DFT results

rutile SnO2 (space group P42/mnm), Hg on Sn's site, charge 0, spin 1, about D2h symmetry, nucleus: Hg with 6 O at 2.13 to 2.17 Å, part of the defect and with the most spin / HSE06 (remark: the isotropic part lacks core polarization) / principal ¹⁹⁹Hg hyperfine value (smallest in size) -1511 MHz / principal ¹⁹⁹Hg hyperfine value (middle in size) -1513 MHz / principal ¹⁹⁹Hg hyperfine value (largest in size) -1565 MHz